Pd6B (C2/c, monoclinic), neutral B_i, 42-atom cell; PBEsol (remark: doubtful); density of states within about 0.4 eV of the Fermi level 0.799 states/eV per atom
Sc2Pt7RhIn6 (Pm, monoclinic); HSE06 (remark: doubtful: the cells may differ in a second way, such as a distortion that only some of them made, so their differences needn't come from the stated change); density of states within about 0.4 eV of the Fermi level 0.303 states/eV per atom
BaAu2Sn (P63/mmc, hexagonal), Cu_Au, 25% Cu; PBEsol; density of states within about 0.4 eV of the Fermi level 0.451 states/eV per atom
Pd3Ge4(11-20) surface (R-3m, rhombohedral), 5.9 Å film; HSE06 (remark: doubtful: it includes the strain energy of another functional's geometry); surface energy 0.87 J/m²
LiInSe2 (I41/amd), Cl substituting for Se, 1 in 16; PET-MAD-S 1.6 (machine-learned potential); substitution energy -1.17 eV
Pt2AuCu9 (P4/mmm, tetragonal), neutral V_Pt, 48-atom cell, from the pure elements; r2SCAN+SOC (remark: doubtful: it includes the strain energy of another functional's geometry); formation energy 2.06 eV
CrB-type ScSi (Cmcm), Pb substituting for Sc, 1 in 14; r2SCAN+SOC (remark: doubtful: it includes the strain energy of another functional's geometry); substitution energy 3.79 eV
PbSnO3(1 1 0) surface (C2/m, monoclinic), 12.7 Å film; PBEsol; surface energy 0.61 J/m²
Pt4NiCu5 (C2/m, monoclinic); EAM (force field); shear modulus (Hill average) 48.34 GPa; Young's modulus (Hill average) 133.0 GPa; Poisson's ratio (Hill average) 0.376; longitudinal speed of sound in a polycrystal 3.948 km/s; transverse speed of sound in a polycrystal 1.762 km/s; elastic Debye temperature 256.2 K
CaPtAs(11-20) surface (P-6m2, hexagonal), 10.5 Å film; PBEsol; surface energy 1.14 J/m²
Ag4Zn3(1 0 0) surface (I4/mmm, tetragonal), 4.6 Å film; HISS; theoretical band gap 0.00 eV
FeTi2O5 (P-1, triclinic), N_O (next to 2 Fe and 2 Ti), 1 in 20; HSE06; theoretical gap between filled and empty levels 0.723 eV; net spin moment of the cell 1 μB; largest spin moment on one atom 4.034 μB
Ba2Cu3Se2O2(1 0 0) surface (I4/mmm, tetragonal), 6.0 Å film; vdW-DF2 (remark: doubtful); density of states within about 0.2 eV of the Fermi level 0.284 states/eV per atom
MnRhP(0 0 1) surface (Pnma, orthorhombic), 3.5 Å film; PBEsol; surface energy 1.89 J/m²
Ti2Te2P (R-3m, rhombohedral); rev-vdW-DF2; formation energy -0.95 eV per atom
Cu8Ge(1 0 0) surface (I4/mmm, tetragonal), 7.6 Å film; r2SCAN+SOC (remark: doubtful: it includes the strain energy of another functional's geometry); surface energy 1.61 J/m²
YGeS(1 0 0) surface (P4/nmm, tetragonal), 11.2 Å film; r²SCAN; surface energy 1.17 J/m²
Sr3RuC4 (C2/m, monoclinic); r²SCAN; formation energy -0.16 eV per atom
KAg3ZrS4 (P-43m); G0W0+BSE; refractive index at 589 nm with excitons 2.364
LaO2 (P-1, triclinic), Cl_O (site 3 of 3), 1 in 18; HSE06 (remark: doubtful: the cell isn't fully relaxed); density of states within about 0.4 eV of the Fermi level 0.196 states/eV per atom
Al2In2PAsSb2 (Amm2); WC (remark: doubtful: the gap is so narrow that the bands may be inverted); hole mass (harmonic mean over directions) 0.091 m_e
Mg4Ta3MnN8 (R-3m, rhombohedral), C_N (next to 3 Mg and 3 Ta), 1 in 16; PBEsol+DMFT; largest lasting moment of a d shell in the paramagnet 4.578 μB; largest instantaneous moment of a d shell 4.626 μB
G-phase MnAl12, Si_Mn, 1 in 4; PET-OMat-S (machine-learned potential); substitution energy 2.79 eV
InGaAl4P2Sb4 (Cm, monoclinic); MS-PBEl; volume 27.4 Å³ per atom
Au2Ag3 (C2/m, monoclinic); vdW-DF-C09; theoretical band gap 0.00 eV
Nb2TiC3 (C2/m), (010) surface, 9.3 Å film; HSE06; density of states within about 0.2 eV of the Fermi level 0.305 states/eV per atom
Mg12AuIn3 (P4/mmm, tetragonal), neutral V_Mg (site 5 of 5), 32-atom cell, from the pure elements; r²SCAN; formation energy 0.73 eV
WRh4Pt4 (I4/mmm), (100) surface, 8.2 Å film; LDA (remark: doubtful: it includes the strain energy of another functional's geometry); surface energy 3.16 J/m²
LaPdPb(10-10) surface (P-62m, hexagonal), 6.7 Å film; r2SCAN+rVV10; work function 2.97 eV
LaFe2Si (R-3m, rhombohedral); HSE06 (remark: doubtful: it includes the strain energy of another functional's geometry); formation energy -0.16 eV per atom
TaRu2RhAl2 (P4mm, tetragonal), neutral V_Rh (site 1 of 2), 48-atom cell, from the pure elements; PET-OMat-S (machine-learned potential); formation energy 2.61 eV
Cd4Zn4Te3S5 (Cm, monoclinic); PET-MAD-S 1.6+D3(BJ) (machine-learned potential); transverse speed of sound in a polycrystal 1.947 km/s; elastic Debye temperature 222.2 K